At the HSEsol level, MoFeGa (I4mm) (remark: doubtful) shows a Debye temperature from elastic constants of 500.3 K.
According to r2SCAN, ZnGaSnBi3 (Imm2) (same cell size and shape as ZnGaSnSb3) has a Debye temperature from elastic constants of 167.2 K.
At the PBEsol level, MnPt2Li (Fm-3m) (remark: not the ground state) shows a Debye temperature from elastic constants of 297.1 K.
At the PBEsol level, MgGeO3 (Pnma) (same cell size and shape as MgSiO3) shows a Debye temperature from elastic constants of 850.1 K.
At the r2SCAN level, VCuIn2 (P4/mmm) shows a Debye temperature from elastic constants of 338.4 K.
At the PBEsol level, CsGeF3 (R3c) shows a Debye temperature from elastic constants of 128.5 K.
At the r2SCAN level, HfGeO4 (I-4m2) shows a Debye temperature from elastic constants of 437.3 K.
According to PBEsol, Sn3SiO8 (C222) has a Debye temperature from elastic constants of 473.5 K.
According to PBEsol, MgWMn2B4 (Pmmm) has a Debye temperature from elastic constants of 654.4 K.
According to BLYP, BaHg2 (Imma) (remark: doubtful: it relaxed to a cell whose proportions differ from the given one's by over 8%) has a Debye temperature from elastic constants of 148.5 K.
At the r2SCAN level, TiF3 (Pm-3m) shows a Debye temperature from elastic constants of 498.7 K.
At the GAM level, RbTlSc2Se4 (P-6m2) shows a Debye temperature from elastic constants of 217.8 K.
According to r2SCAN, MgSc2SiS6 (R-3) has a Debye temperature from elastic constants of 437.9 K.
At the r2SCAN level, Mn3Cu2IrSi6 (C2/m) shows a Debye temperature from elastic constants of 417.2 K.
At the PBEsol level, RbMg4Bi3 (P4/mmm) shows a Debye temperature from elastic constants of 158.3 K.
At the r2SCAN level, Ca4AgPd3Zn2 (C2) shows a Debye temperature from elastic constants of 259.6 K.